Task: estimate the DFT (r2SCAN) result for LiSrP3O9 in P-1.
Answer: energy above hull 0.0 meV/atom, cohesive energy 5.43 eV/atom and density 3.14 g/cm³

Task: estimate the r2SCAN+rVV10 result for CeIBr3 in C2/m.
Answer: energy above hull 123 meV/atom, cohesive energy 3.67 eV/atom, density 4.64 g/cm³ and formation energy with spin-orbit coupling -1.630 eV/atom

Task: estimate the r2SCAN+rVV10 result for Cs2Sc2HfTe6 in C2/m.
Answer: energy above hull 0.0 meV/atom, cohesive energy 4.24 eV/atom, density 5.26 g/cm³ and formation energy with spin-orbit coupling -1.352 eV/atom

Q: What does DFT (r2SCAN) give for Na2NpTeO7 in Ama2?
A: The energy above hull is 0.0 meV/atom, the cohesive energy is 4.76 eV/atom, the density is 5.93 g/cm³ and the formation energy with spin-orbit coupling is -2.160 eV/atom.